Calculated properties

## Fe9PtSn2 in Cmmm, +2.4% uniaxial strain along [100]
MACE-MPA-0 (machine-learned potential) results
atomic volume: 13.8 Å³ per atom

## beta-brass (CuZn) in Pm-3m
DFT-PBE results
average DOS within approximately ±0.2 eV of the Fermi level: 0.252 states/eV per atom

## Mn2Fe3Ni7 in Fmmm, orthorhombic, +1% isotropic strain within the (001) plane
DFT-PBEsol results
lattice constant a: 5.013 angstrom
unit-cell edge length b: 7.069 angstrom
c-axis lattice parameter: 14.90 angstrom
ρ: 8.656 g/cm3
⟨d_NN⟩: 2.464 angstrom
minimum first-shell distance around Mn: 2.488 angstrom

## Cd3HgZnSe5 in Cc, monoclinic
DFT-r2SCAN results
ρ: 6.002 g/cm3
⟨d_NN⟩: 2.556 angstrom
lattice constant a: 7.392 angstrom
unit-cell edge length b: 21.41 angstrom
c-axis lattice parameter: 7.393 angstrom
lattice angle β of the conventional cell: 109.3 deg

## WCrO6 in P4/mmm, tetragonal
DFT-r2SCAN results
total magnetic moment per atom: 0.02 Bohr magnetons per atom

## Ba2TiPbO6 in P4/mmm, tetragonal, at 5 GPa
DFT-PBE results
volume change: -3.619 %

## HfSnSe2Te2, 2D sheet, strained +3% along both in-plane axes
PET-MAD-S 1.6 (machine-learned potential) results
strain energy per atom: 14.44 meV/atom
mean in-plane stress (σ_xx + σ_yy)/2 (negative in compression): 1.635 N/m

## Pd3CuSn4 in P-3m1, trigonal, keeping the Au3CuSn4 lattice
PET-OMat-S (machine-learned potential) results
remark: without LO-TO splitting
maximum zone-center phonon frequency (no LO-TO splitting): 189 cm^-1